Crystal; Symmetry; System; Method; Remark; Result
a-SiO2 slab with 4.1 surface OH per nm²; -; "reaction O-H* + HfCl4 → O-HfCl3* + HCl at a full inhibitor layer of 1,3-dimethylimidazol-2-ylidene (bound by IMe + H* → C5H9N2*; 0.7 per nm²), at a gas pressure of 10 Pa, in a 1.45 nm² simulation cell"; transition-state theory on r2SCAN+rVV10; "not checked against measurements; one patch of a glass that a learned potential made; the slab has a lower form; with estimated vibrations"; "log10 of the rate constant of desorption of the gaseous product in s⁻¹ (250 °C) 12.6; log10 of the reaction probability per collision (250 °C) 0.0"
amorphous HfO2 with 6.7 OH per nm²; -; reaction BCl3 → BCl2* + Cl*, 1.19 nm² cell; rev-vdW-DF2//r2SCAN+rVV10; "r2SCAN+rVV10 missed its lab check on barriers; one patch of a glass that a learned potential made; other bonds change too"; transition-state energy (relative to the separated reactants) -1.85 eV
gas-phase reaction GeF4(py) → GeF4 + pyridine; -; py: pyridine; PBE0-D3(BJ); -; "Ge-N distance to the leaving ligand in the reactant 2.116 Å; total Wiberg-Mayer bond order to the leaving ligand 0.41; relaxed force constant of the bond that breaks 90 N/m; Bader charge on the leaving ligand in the reactant 0.18 e; electronic dissociation energy to unrelaxed fragments 166 kJ/mol"
4H-SiC; P6_3mc; C-site Se (Se_{C}), lowest-energy structure taken separately for each charge; r²SCAN; "its two charges lie on unlike sites or axes; not checked against measurements"; "transition level above valence band (+2/+1) 1.94 eV; pressure coefficient of the transition level's height above the valence band (+2/+1) 4 meV/GPa; pressure coefficient of the transition level's depth below the conduction band (+2/+1) -2 meV/GPa"